DFT results

formula & symmetry & theory & result \\
\hline
Ga$_2$AlCrO$_6$ & R3, no. 146 & r²SCAN+SOC & magnetocrystalline anisotropy energy per unit volume 0.013 MJ/m³; magnetic anisotropy energy (MAE) 0.0079 meV per magnetic atom \\
Zn$_2$Mo$_3$O$_8$ & P6$_3$mc, no. 186 & r²SCAN+U & conduction-band effective mass 8.70 m₀ \\
La2Ni3IrSi4 & P4mm & r2SCAN meta-GGA & imaginary part of the interband dielectric function at 3 eV 9.5; imaginary part of the interband dielectric function at 5 eV 8.8 \\
HoHg & Pm-3m & r2SCAN meta-GGA & total DOS at the Fermi energy calculated with SOC 0.66 per eV per atom \\